Simulation summary

Boltzmann equation in the hybrid HSE06 run on Mg₂Si₅N₈ (Cc) finished: share of the lattice thermal conductivity that is tunnelling between modes at 300 K by the Boltzmann equation in HSE06 = 7.15 %, ratio of the best direction's lattice thermal conductivity to the worst's at 300 K by the Boltzmann equation in HSE06 = 1.70, lattice thermal conductivity in its worst direction at 300 K by the Boltzmann equation in HSE06 = 7.96 W/(m K), mean width of the phonons, as a share of their frequency, at 300 K by the Boltzmann equation in HSE06 = 1.24 %, mean lattice thermal conductivity in HSE06 at 300 K = 10.6 W/(m K)
Boltzmann equation in the hybrid HSE06 run on Mg₂CdZnO₄ (I4̄2m) finished: share of the lattice thermal conductivity that is tunnelling between modes at 300 K by the Boltzmann equation in HSE06 = 1.00 %, ratio of the best direction's lattice thermal conductivity to the worst's at 300 K by the Boltzmann equation in HSE06 = 1.68, lattice thermal conductivity in its worst direction at 300 K by the Boltzmann equation in HSE06 = 16.63 W/(m K), mean width of the phonons, as a share of their frequency, at 300 K by the Boltzmann equation in HSE06 = 0.90 %, mean lattice thermal conductivity in HSE06 at 300 K = 24.2 W/(m K)
Boltzmann equation in the hybrid HSE06 run on Al₂BiP (I4̄2d) finished: share of the lattice thermal conductivity that is tunnelling between modes at 300 K by the Boltzmann equation in HSE06 = 0.43 %, ratio of the lattice thermal conductivity in HSE06 at 300 K in the best direction to that in the worst = 1.18, lattice thermal conductivity in HSE06 at 300 K in the worst direction = 20.44 W/(m K), mean width of the phonons, as a share of their frequency, in HSE06 at 300 K = 0.5 %, mean lattice thermal conductivity at 300 K by the Boltzmann equation in HSE06 = 22.93 W/(m K)
Boltzmann equation in the hybrid HSE06 run on beta-RuP₄ (P1̄) finished: share of the lattice thermal conductivity that is tunnelling between modes at 300 K by the Boltzmann equation in HSE06 = 0.36 %, ratio of the best direction's lattice thermal conductivity to the worst's at 300 K by the Boltzmann equation in HSE06 = 1.11, lattice thermal conductivity in its worst direction at 300 K by the Boltzmann equation in HSE06 = 33.93 W/(m K), mean width of the phonons, as a share of their frequency, in HSE06 at 300 K = 0.2 %, mean lattice thermal conductivity in HSE06 at 300 K = 36.3 W/(m K)
Boltzmann equation in the hybrid HSE06 run on ordered In₀.₅Al₀.₅Sb (P4̄m2) finished: share of the lattice thermal conductivity that is tunnelling between modes at 300 K by the Boltzmann equation in HSE06 = 0.15 %, ratio of the best direction's lattice thermal conductivity to the worst's at 300 K by the Boltzmann equation in HSE06 = 1.28, lattice thermal conductivity in its worst direction at 300 K by the Boltzmann equation in HSE06 = 15.28 W/(m K), mean width of the phonons, as a share of their frequency, at 300 K by the Boltzmann equation in HSE06 = 0.49 %, mean lattice thermal conductivity in HSE06 at 300 K = 18.2 W/(m K)
Boltzmann equation in the hybrid HSE06 run on Tb2O3 (C2/m) finished: share of the lattice thermal conductivity that is tunnelling between modes at 300 K by the Boltzmann equation in HSE06 = 14.73 %, ratio of the best direction's lattice thermal conductivity to the worst's at 300 K by the Boltzmann equation in HSE06 = 1.37, lattice thermal conductivity in its worst direction at 300 K by the Boltzmann equation in HSE06 = 2.93 W/(m K), mean width of the phonons, as a share of their frequency, at 300 K by the Boltzmann equation in HSE06 = 4.53 %, mean lattice thermal conductivity in HSE06 at 300 K = 3.4 W/(m K)
Boltzmann equation in the hybrid HSE06 run on CdSiAsP (I2₁2₁2₁) finished: share of the lattice thermal conductivity that is tunnelling between modes at 300 K by the Boltzmann equation in HSE06 = 0.71 %, ratio of the best direction's lattice thermal conductivity to the worst's at 300 K by the Boltzmann equation in HSE06 = 1.08, lattice thermal conductivity in its worst direction at 300 K by the Boltzmann equation in HSE06 = 9.07 W/(m K), mean width of the phonons, as a share of their frequency, at 300 K by the Boltzmann equation in HSE06 = 0.96 %, mean lattice thermal conductivity in HSE06 at 300 K = 9.45 W/(m K)
Boltzmann equation in the hybrid HSE06 run on Ba₂CaP₂ (P2₁/c) finished: share of the lattice thermal conductivity that is tunnelling between modes at 300 K by the Boltzmann equation in HSE06 = 22.48 %, ratio of the lattice thermal conductivity in HSE06 at 300 K in the best direction to that in the worst = 1.21, lattice thermal conductivity in HSE06 at 300 K in the worst direction = 0.77 W/(m K), mean width of the phonons, as a share of their frequency, in HSE06 at 300 K = 3.1 %, mean lattice thermal conductivity at 300 K by the Boltzmann equation in HSE06 = 0.87 W/(m K)
Boltzmann equation in the hybrid HSE06 run on Hf₃O₃N₂ (Cmcm) finished: share of the lattice thermal conductivity that is tunnelling between modes at 300 K by the Boltzmann equation in HSE06 = 2.00 %, ratio of the best direction's lattice thermal conductivity to the worst's at 300 K by the Boltzmann equation in HSE06 = 1.42, lattice thermal conductivity in HSE06 at 300 K in the worst direction = 12.9 W/(m K), mean width of the phonons, as a share of their frequency, at 300 K by the Boltzmann equation in HSE06 = 1.30 %, mean lattice thermal conductivity at 300 K by the Boltzmann equation in HSE06 = 16.20 W/(m K)
Boltzmann equation in the hybrid HSE06 run on cubic pyrochlore Y₂Ge₂O₇ finished: share of the lattice thermal conductivity that is tunnelling between modes at 300 K by the Boltzmann equation in HSE06 = 9.66 %, ratio of the best direction's lattice thermal conductivity to the worst's at 300 K by the Boltzmann equation in HSE06 = 1.00, lattice thermal conductivity in its worst direction at 300 K by the Boltzmann equation in HSE06 = 6.33 W/(m K), mean width of the phonons, as a share of their frequency, at 300 K by the Boltzmann equation in HSE06 = 2.48 %, mean lattice thermal conductivity in HSE06 at 300 K = 6.33 W/(m K)
Boltzmann equation in the hybrid HSE06 run on In₂TiO₅ (Pnma) finished: share of the lattice thermal conductivity that is tunnelling between modes at 300 K by the Boltzmann equation in HSE06 = 16.63 %, ratio of the best direction's lattice thermal conductivity to the worst's at 300 K by the Boltzmann equation in HSE06 = 1.39, lattice thermal conductivity in its worst direction at 300 K by the Boltzmann equation in HSE06 = 4.12 W/(m K), mean width of the phonons, as a share of their frequency, at 300 K by the Boltzmann equation in HSE06 = 3.68 %, mean lattice thermal conductivity in HSE06 at 300 K = 4.95 W/(m K)
Boltzmann equation in the hybrid HSE06 run on ordered Mg₀.₂Cd₀.₈S (I4̄) finished: share of the lattice thermal conductivity that is tunnelling between modes at 300 K by the Boltzmann equation in HSE06 = 1.03 %, ratio of the best direction's lattice thermal conductivity to the worst's at 300 K by the Boltzmann equation in HSE06 = 1.16, lattice thermal conductivity in its worst direction at 300 K by the Boltzmann equation in HSE06 = 8.48 W/(m K), mean width of the phonons, as a share of their frequency, in HSE06 at 300 K = 1.3 %, mean lattice thermal conductivity at 300 K by the Boltzmann equation in HSE06 = 9.40 W/(m K)
Boltzmann equation in the hybrid HSE06 run on BaYCuSe₃ (Cmcm) finished: share of the lattice thermal conductivity that is tunnelling between modes at 300 K by the Boltzmann equation in HSE06 = 8.41 %, ratio of the best direction's lattice thermal conductivity to the worst's at 300 K by the Boltzmann equation in HSE06 = 2.27, lattice thermal conductivity in its worst direction at 300 K by the Boltzmann equation in HSE06 = 1.17 W/(m K), mean width of the phonons, as a share of their frequency, at 300 K by the Boltzmann equation in HSE06 = 2.53 %, mean lattice thermal conductivity in HSE06 at 300 K = 1.7 W/(m K)
Boltzmann equation in the hybrid HSE06 run on Cu₂InGaTe₄ (I4̄) finished: share of the lattice thermal conductivity that is tunnelling between modes at 300 K by the Boltzmann equation in HSE06 = 1.25 %, ratio of the best direction's lattice thermal conductivity to the worst's at 300 K by the Boltzmann equation in HSE06 = 1.00, lattice thermal conductivity in its worst direction at 300 K by the Boltzmann equation in HSE06 = 7.07 W/(m K), mean width of the phonons, as a share of their frequency, at 300 K by the Boltzmann equation in HSE06 = 1.28 %, mean lattice thermal conductivity in HSE06 at 300 K = 7.07 W/(m K)
Boltzmann equation in the hybrid HSE06 run on chalcopyrite AgAlTe₂ finished: share of the lattice thermal conductivity that is tunnelling between modes at 300 K by the Boltzmann equation in HSE06 = 4.00 %, ratio of the best direction's lattice thermal conductivity to the worst's at 300 K by the Boltzmann equation in HSE06 = 1.07, lattice thermal conductivity in its worst direction at 300 K by the Boltzmann equation in HSE06 = 1.87 W/(m K), mean width of the phonons, as a share of their frequency, at 300 K by the Boltzmann equation in HSE06 = 2.20 %, mean lattice thermal conductivity in HSE06 at 300 K = 1.96 W/(m K)
Boltzmann equation in the hybrid HSE06 run on NiWO4 (P2/c) finished: share of the lattice thermal conductivity that is tunnelling between modes at 300 K by the Boltzmann equation in HSE06 = 3.89 %, mean width of the phonons, as a share of their frequency, in HSE06 at 300 K = 1.8 %